Task: estimate the r²SCAN result for tetragonal La₂Pd₄Si₃P in P4mm.
Answer: magnetic moment 0.00 μB/atom

Q: What does HSE06+D3 give for ilmenite-type NaNbO₃ in R3̄?
A: The magnetic moment is 0.00 μB/atom.